Task: estimate the ωB97M-V//ωB97X-D3(BJ) result for the post-reaction complex of the abstraction HfF4 + SiCl3 → HfF3 + SiCl3F in the gas phase (doublet) (remark: not checked against measurements; strong spin-orbit coupling is left out).
Answer: enthalpy relative to the separated reactants at 298 K -35.5 kJ mol⁻¹

Q: What does ωB97M-V//ωB97X-D3(BJ) give for the reactant complex of the gas-phase oxidative addition Rh(hfac)(CO) + CH3OH → RhH(CH3O)(hfac)(CO) (singlet; hfac: hexafluoroacetylacetonate) (remark: not checked against measurements)?
A: The enthalpy relative to the separated reactants at 298 K is -120.9 kJ mol⁻¹.